Computed values

Within DFT (PBEsol), ordered Mg0.5Hg0.5Te (P3m1, #156) is found to have a heat of formation of -0.5 eV per atom. Within PET-OMat-S (machine-learned potential), ZrVIr (Imma, #74) (remark: without LO-TO splitting) is found to have a top zone-centre optical mode of 308 cm-1. VPt5 (P4/mmm, #123) was studied in r2SCAN+SOC, where its calculated band gap equals 0.0 eV. MnFe2ZnN (P4/mmm, #123) was studied in MACE-MPA-0 (machine-learned potential), where its lowest q = 0 optical phonon frequency ν_opt (minus sign if imaginary) equals 121.6 cm-1.